Calculated properties

Q: What does HSE06 give for FePaV<sub>2</sub>O<sub>6</sub> in P1?
A: The computed direct gap E<sub>g</sub>^dir is 1.85 eV and the computed band gap in the presence of spin-orbit coupling is 1.75 eV.